Calculations on substitutionally doped 2H-WS2 (P63/mmc, N on S, site fraction 6.25%, N_N = 2.3×10²¹ cm⁻³) (layered crystal in bulk form, neutral dopant superlattice, r2SCAN+rVV10 cell parameters of the undoped host, SOC excluded) with HSE06 on r2SCAN+rVV10 geometries (remark: not checked against measurements) yield a theoretical undoped band-gap energy E_g0 of 1.576 eV. Calculations on Cu diffusion along the (21-31) twin boundary in hcp Ru with r2SCAN (remark: this method missed its lab check) yield a ΔE for moving the solute from its most stable bulk Ru site to the segregation site (negative = downhill) of -0.70 eV. With ωB97X-D3(BJ), we obtain for gaseous GaCl3(OMe2) (name: trichloro(dimethyl ether)gallium) a shortest central atom–ligand distance d(Ga–Cl) of 2.141 angstrom, a longest Ga(center)–Cl(ligand) distance of 2.152 angstrom, a Ga–O interatomic distance of 2.029 angstrom, a narrowest Cl–Ga–Cl angle of 116 degrees, a maximum Cl–Ga–Cl valence angle of 117 degrees and a smallest chlorine–gallium–oxygen angle of 98 degrees. With r2SCAN with a full core hole, we obtain for an O atom (neighbours Ga at 1.84 Å (which has 4 O), Ga at 1.86 Å (4 O), In at 2.18 Å (5 O)) in amorphous InGaZnO4 cooled from the melt at 3 K/ps (undefected host, quenched structure no. 3, broadening width 1 eV, energies corrected to reproduce the experimental peak in ZnO) (remark: not checked against measurements; a learned potential made the glass) an O K-edge XANES peak height (absolute cross section, peak 1 of 3) of 1.11 Mb, an O K-edge XAS peak cross-section (peak 2 of 3) of 1.01 Mb and an O K-edge NEXAFS cross section at the 3rd of 3 maxima of 0.32 Mb. With PBEsol, we obtain for polar orthorhombic (Pca21) Hf0.5Zr0.5O2 with Ba on 6.25% of the cation sites and compensating vacancies on 3.12% of the O sites (fully relaxed, one Hf15Zr15Ba2O62 special quasirandom structure (SQS), single-domain, x_1 along the long axis and x_3 along P, with P referenced to fluorite) (remark: not checked against measurements) a piezoelectric coefficient d33 of -2.8 pm/V, a piezoelectric coefficient d31 of -1.9 pm/V, a piezoelectric coefficient d32 of -4.7 pm/V, a piezoelectric coefficient d15 of -4.5 pm/V, a piezoelectric coefficient d24 of 6.3 pm/V and a d33,f piezo coefficient of a clamped thin film (c-axis direction) of -4.84 pm/V. With RPBE//rev-vdW-DF2, we obtain for CH3C(O)CC(CH3)O(a) → CH3C(C)O(a) + CH3CO(a) on the iridium (111) surface an activation barrier relative to the adsorbed reactant of 0.88 eV. Calculations on polar orthorhombic (Pca21) ZrO2 with Ge on 6.25% of the cation sites (stress-free, one quasi-random Zr30Ge2O64 cell, uniform polarization reversal with the polar and spacer layers swapping roles) with PBEsol (remark: the same calculation in r2SCAN+rVV10 missed its lab check; real films switch at far lower fields) yield an E_c,int from the path's maximum slope, forward direction of 6.1 MV/cm and an E_c,int from the path's maximum slope, backward direction of 6.1 MV/cm. Calculations on HBr(ads) on bare monoclinic-phase HfO2(-111) (coverage 0.76 per nm², reacted: split into Br (on Hf) and H (on O), 1 Br-H bond opened) with HSE06-D3//r2SCAN+rVV10 (remark: not checked against measurements; other products may be lower) yield a ΔE_ads, reactive, from the gas phase (exothermic < 0) of -2.38 eV.